First-principles data

slab of GaN(0001) passivated with NH<sub>2</sub> on ¾ of its uppermost Ga atoms and NH<sub>3</sub> on the remaining ¼, at an added HF coverage of 1.9 per nm², simulation cell with a 1.05 nm² cross-section parallel to the surface / HSE06//r²SCAN+rVV10 (remark: the polar slab has an unscreened field) / energy of the highest occupied electronic state in the slab's upper half, with the vacuum level at zero -5.57 eV / lowest unoccupied state in the upper half of the slab, referenced to the vacuum level -1.34 eV
4H-SiC(000-1):H (1 ML H on the top C layer) after substitution of 12.2 H nm⁻² by Cl, simulation cell with a 0.98 nm² cross-section parallel to the surface / HSE06//r²SCAN+rVV10 (remark: a rebuilt layer, which a real surface needn't reach; on the hexagonally stacked one of this polytype's two terraces; r2SCAN+rVV10 missed its lab check on level shifts) / energy of the highest occupied electronic state in the slab's upper half, with the vacuum level at zero -6.07 eV / lowest unoccupied state in the upper half of the slab, referenced to the vacuum level -3.81 eV
5.3 nm⁻² HF adsorbed on β-Si<sub>3</sub>N<sub>4</sub>(0001) with 6.0 nm⁻² OH and 6.0 nm⁻² NH, simulation cell with a 1.50 nm² cross-section parallel to the surface / r²SCAN+rVV10 (remark: a rebuilt layer, which a real surface needn't reach; the starting surface has a lower form) / energy of the highest occupied electronic state in the slab's upper half, with the vacuum level at zero -5.67 eV / lowest unoccupied state in the upper half of the slab, referenced to the vacuum level -1.01 eV
diamond(100)-(2×1), with one H on each dimer atom, after replacing 15.8 H per nm² by F, simulation cell with a 1.01 nm² cross-section parallel to the surface / r²SCAN+rVV10 (remark: this method missed its lab check on level shifts) / energy of the highest occupied electronic state in the slab's upper half, with the vacuum level at zero -8.27 eV / lowest unoccupied state in the upper half of the slab, referenced to the vacuum level -3.26 eV
initially bare MgO(100), after replacing 11.4 O per nm² by S, 1.41 nm² cell / r²SCAN+rVV10 (remark: a rebuilt layer, which a real surface needn't reach; the slab may be too thin) / energy of the highest occupied electronic state in the slab's upper half, with the vacuum level at zero -7.03 eV / lowest unoccupied state in the upper half of the slab, referenced to the vacuum level -3.12 eV
Cl/GaAs(110) with 11.8 Cl atoms nm⁻² adsorbed on the originally clean surface, simulation cell with a 1.35 nm² cross-section parallel to the surface / HSE06//r²SCAN+rVV10 (remark: a rebuilt layer, which a real surface needn't reach; r2SCAN+rVV10 missed its lab check on level shifts) / energy of the highest occupied electronic state in the slab's upper half, with the vacuum level at zero -7.23 eV / lowest unoccupied state in the upper half of the slab, referenced to the vacuum level -5.12 eV
initially bare α-quartz SiO2(0001), closed by siloxane bridges, after replacing 7.0 O per nm² by S, 1.44 nm² cell / r²SCAN+rVV10 / energy of the highest occupied electronic state in the slab's upper half, with the vacuum level at zero -6.58 eV / lowest unoccupied state in the upper half of the slab, referenced to the vacuum level -2.54 eV
initially bare Si(100), with buckled dimers (p(2×2)), after adsorbing 3.4 Cl per nm², 1.18 nm² cell / r²SCAN+rVV10 (remark: this method missed its lab check on level shifts) / energy of the highest occupied electronic state in the slab's upper half, with the vacuum level at zero -5.75 eV / lowest unoccupied state in the upper half of the slab, referenced to the vacuum level -5.04 eV